With r2SCAN, we obtain for the (100) facet of HgAl$_2$S$_4$ [No. 82] (top layer half a plane of S, then half a plane of S and HgAl$_2$, from the bulk band edges) an electron affinity (EA) of 5.00 eV.
When TiO2 (phase not stated) is measured, the electron affinity is 3.9 eV. Calculations on the (100) facet of ramsdellite titanium dioxide (top layer O, then Ti, from the bulk band edges) with r2SCAN yield an electron affinity (EA) of 5.24 eV.
With HSE06, we obtain for the (100) facet of high-temperature La$_2$WO$_6$ (top layer 2 O, then O, La and W, from the bulk band edges) an electron affinity (EA) of 2.64 eV.
With HSE06, we obtain for the (100) facet of sulfur trioxide (SO$_3$) [No. 14] (top layer half a plane of O, then half a plane of S, half a plane of O, half a plane of S, half a plane of O and 2 O, from the bulk band edges) an electron affinity (EA) of 3.11 eV.
With r2SCAN+rVV10, we obtain for the (10$\bar{1}$) facet of C$_{13}$H$_{14}$Cl$_2$N$_2$Zn [No. 11] (top layer 2 H, then 2 H (out of C$_3$H$_4$Cl), Cl, 2 C, C$_3$H$_2$Cl (out of C$_3$H$_4$Cl), ZnC$_2$H$_2$, C$_2$H, H, 2 C and C$_2$N$_2$H$_4$, from the bulk band edges) an electron affinity (EA) of 3.18 eV.
Calculations on the (33-1) surface of ZnBe2Se3 [Cc] (ending in ZnBe2Se2 over Se, from the bulk band edges) with r2SCAN yield an electron affinity (EA) of 2.96 eV.
With r2SCAN, we obtain for the (111) facet of orthorhombic SrCuO$_2$ (top layer O, then Cu, from the bulk band edges) an electron affinity (EA) of 2.93 eV.
Calculations on the (010) surface of C10H12Co2N2O10 [P21/c] (ending in half a plane of H over half a plane of CN, half a plane of CH, half a plane of CH, H, half a plane of CN, H, C, O, O, half a plane of H and C, from the bulk band edges) with r2SCAN+rVV10 yield an electron affinity (EA) of 3.48 eV.
Calculations on the (11$\bar{2}$0) facet of Cu$_4$SnP$_{10}$ [No. 160] (top layer half a plane of Cu$_2$P$_6$, then Cu$_2$SnP$_4$, from the bulk band edges) with r2SCAN yield an electron affinity (EA) of 5.04 eV.
With r2SCAN+rVV10, we obtain for the (111) facet of ordered SrSn$_{0.5}$Ge$_{0.5}$Te$_2$ [No. 10] (top layer Sr$_2$SnGeTe$_4$, then Sr$_2$SnGeTe$_4$, from the bulk band edges) an electron affinity (EA) of 2.80 eV.
With HSE06, we obtain for the (11$\bar{1}$) facet of ordered BeGeAs$_{0.5}$P$_{1.5}$ [No. 5] (top layer BeP, then GeP, from the bulk band edges) an electron affinity (EA) of 4.13 eV.
Calculations on the (10-10) surface of Sr3Mg2Cu2Sb4 [P-3m1] (ending in half a plane of Sr over MgCuSb2, from the bulk band edges) with HSE06 yield an electron affinity (EA) of 1.62 eV.